Crystal & Symmetry & Method & Volume [Å³ per atom] \\
\hline
BaCaO12Sr2Ti2Zr2 & R3m, no. 160 & r²SCAN & 13 \\
MgPd2Ag & Fm-3m & GGA-PBEsol & 16 \\